First-principles data

amorphous phosphosilicate with a 1:8 phosphorus-to-silicon atom ratio (represented by Si₃₂P₄O₇₄), one CO molecule
functional: transition-state theory on PBE0-D3(BJ) on r2SCAN+rVV10 geometries
remark: not checked against measurements; the glass is a bond-switching model; uncertain by an order of magnitude or more; a real film may be far more permeable; in some cells what the saddle joins is unconfirmed, or the top is approximate, as no saddle converged
log10 of the permeability coefficient in mol/(m·s·Pa) at infinite dilution and 25 °C, median over 5 simulation cells: -29.8
log10 of the permeability coefficient in mol/(m·s·Pa) at infinite dilution and 200 °C, median over 5 simulation cells: -24.6
log10 of the permeability coefficient in mol/(m·s·Pa) at infinite dilution and 400 °C, median over 5 simulation cells: -21.9
log10 of the permeability coefficient in mol/(m·s·Pa) at infinite dilution and 900 °C, median over 5 simulation cells: -19.0

a-Al₂O₃, one Ar atom
functional: transition-state theory on PBE0-D3(BJ) on r2SCAN+rVV10 geometries
remark: not checked against measurements; a learned potential made the glass; uncertain by an order of magnitude or more; a real film may be far more permeable; in some cells the gas only turns or shifts at the saddle, or a lower path may be missing
log10 of the permeability coefficient in mol/(m·s·Pa) at infinite dilution and 25 °C, median over 5 simulation cells: -98.0
log10 of the permeability coefficient in mol/(m·s·Pa) at infinite dilution and 200 °C, median over 5 simulation cells: -67.1
log10 of the permeability coefficient in mol/(m·s·Pa) at infinite dilution and 400 °C, median over 5 simulation cells: -51.4

hydrogenated amorphous silicon carbon nitride (SiCN:H) with 21 at.% H (model composition Si₄₆N₃₂C₂₆H₂₈), one H2 molecule, at the bottleneck of one cell, ring of 6 Si, 4 C and 2 N atoms, centered 1.34 Å from the nearest atom of the unperturbed glass, shortest contact H–H 1.66 Å
functional: transition-state theory on r2SCAN+rVV10
remark: not checked against measurements; the glass is a bond-switching model; for the intact gas, which may also react with the glass; uncertain by an order of magnitude or more; a real film may be far more permeable
cell-specific log10 permeability (mol/(m s Pa), dilute gas, T = 25 °C): -44.0
cell-specific log10 permeability (mol/(m s Pa), dilute gas, T = 200 °C): -32.8
cell-specific log10 permeability (mol/(m s Pa), dilute gas, T = 400 °C): -27.1

H-free amorphous silicon oxycarbide with 9 at.% C (Si₄₂C₁₀O₆₄ model), one CO molecule, bottleneck geometry for a single cell: centre to nearest atom of the empty glass 2.31 Å, ring composition 7 Si and 7 O, shortest guest–glass separation C···O 2.52 Å
functional: transition-state theory on r2SCAN+rVV10
remark: not checked against measurements; the glass is a bond-switching model; for the intact gas, which may also react with the glass; uncertain by an order of magnitude or more; a real film may be far more permeable
cell-specific log10 permeability (mol/(m s Pa), dilute gas, T = 25 °C): -27.7
cell-specific log10 permeability (mol/(m s Pa), dilute gas, T = 200 °C): -23.2
cell-specific log10 permeability (mol/(m s Pa), dilute gas, T = 400 °C): -20.9
cell-specific log10 permeability (mol/(m s Pa), dilute gas, T = 900 °C): -18.5

a-HfSiO₄, one H2O molecule
functional: transition-state theory on rev-vdW-DF2 on r2SCAN+rVV10 geometries
remark: not checked against measurements; a learned potential made the glass; may hold only below about 10^-9 Pa; for the intact gas, which may also react with the glass; uncertain by an order of magnitude or more; a real film may be far more permeable; in some cells a lower path may be missing, or the barrier is only a lower bound for its path, or the gas only turns or shifts at the saddle, or one of the path's saddles is unconfirmed, so the barrier may be too low
log10 of the permeability coefficient in mol/(m·s·Pa) at infinite dilution and 25 °C, median over 5 simulation cells: -27.0

amorphous SiBCN with 8% H (modelled as Si28B24N54C8H10), one NH3 molecule, at one cell's bottleneck, centred 1.35 Å from the nearest atom of the undisturbed glass, closest contact N to H 1.63 Å
functional: transition-state theory on r2SCAN+rVV10
remark: not checked against measurements; the glass is a bond-switching model; for the intact gas, which may also react with the glass; the gas only turns or shifts at the saddle; the barrier is only a lower bound for its path; a lower path may be missing; uncertain by an order of magnitude or more; a real film may be far more permeable
cell-specific log10 permeability (mol/(m s Pa), dilute gas, T = 200 °C): -22.4
cell-specific log10 permeability (mol/(m s Pa), dilute gas, T = 400 °C): -20.4

a-SiO₂ (1 OH per 6 Si, Si₃₆O₇₅H₆ supercell), one Kr atom, passing through the bottleneck of one cell (ring of 10 Si and 10 O), centred 0.55 Å from the nearest atom of the undeformed glass, tightest contact Kr to H at 2.52 Å
functional: transition-state theory on r2SCAN+rVV10
remark: not checked against measurements; the glass is a bond-switching model; may hold only below about 10^5 Pa; uncertain by an order of magnitude or more; a real film may be far more permeable
cell-specific log10 permeability (mol/(m s Pa), dilute gas, T = 25 °C): -52.2

organosilicate glass (SiCOH) with CH3/Si = 1/3 (Si₃₀C₁₀O₅₅H₃₀ model), one HCl molecule, at the bottleneck in one periodic cell, closest contact 2.37 Å between H of the gas and H of the glass, opening centred 1.31 Å from the nearest atom of the undisturbed structure
functional: transition-state theory on r2SCAN+rVV10
remark: not checked against measurements; the glass is a bond-switching model; may hold only below about 10^5 Pa; what the saddle joins is unconfirmed; a lower path may be missing; the top is approximate, as no saddle converged; uncertain by an order of magnitude or more; a real film may be far more permeable
cell-specific log10 permeability (mol/(m s Pa), dilute gas, T = 25 °C): -24.2